Computed values

the reaction WOCl4(g) + 2 H2(g) → W(s) + 1/2 O2(g) + 4 HCl(g)
functional: r2SCAN+rVV10//rev-vdW-DF2
remark: this method missed its lab check, putting depositions too far uphill
reaction energy (electronic): 3.69 eV
reaction free energy ΔG(T = 200 °C, pi = 1 bar for each gas): 2.61 eV
reaction free energy ΔG(T = 300 °C, pi = 1 bar for each gas): 2.39 eV
reaction free energy ΔG(T = 400 °C, pi = 1 bar for each gas): 2.17 eV

the reaction Pt(CH3)2(cod)(g) + 1/2 CH3OH(g) → Pt(s) + 5 C2H2(g) + 1/2 CO(g) + 5 H2(g), cod: 1,5-cyclooctadiene
functional: r2SCAN+rVV10//rev-vdW-DF2
remark: this method missed its lab check, putting depositions too far uphill
reaction energy (electronic): 14.41 eV
reaction free energy ΔG(T = 200 °C, pi = 1 bar for each gas): 6.58 eV
reaction free energy ΔG(T = 300 °C, pi = 1 bar for each gas): 5.25 eV
reaction free energy ΔG(T = 400 °C, pi = 1 bar for each gas): 3.91 eV

reaction Co(EtCp)2(g) + 2 SiCl4(g) + 9 H2(g) → CoSi2(s) + 7 C2H4(g) + 8 HCl(g)
functional: optB88-vdW//rev-vdW-DF2
remark: this method missed its lab check, putting depositions too far uphill
reaction energy (electronic): 6.77 eV
reaction free energy ΔG(T = 200 °C, pi = 1 bar for each gas): 4.06 eV
reaction free energy ΔG(T = 300 °C, pi = 1 bar for each gas): 3.38 eV
reaction free energy ΔG(T = 400 °C, pi = 1 bar for each gas): 2.74 eV

reaction Ir(hfac)(CO)2(g) + 25/2 H2(g) → Ir(s) + 2 CO2(g) + 5 CH4(g) + 6 HF(g), hfac: hexafluoroacetylacetonate
functional: RPBE//rev-vdW-DF2
remark: this method missed its lab check, putting depositions too far uphill
reaction energy (electronic): -11.54 eV
reaction free energy ΔG(T = 200 °C, pi = 1 bar for each gas): -10.45 eV
reaction free energy ΔG(T = 300 °C, pi = 1 bar for each gas): -10.58 eV
reaction free energy ΔG(T = 400 °C, pi = 1 bar for each gas): -10.67 eV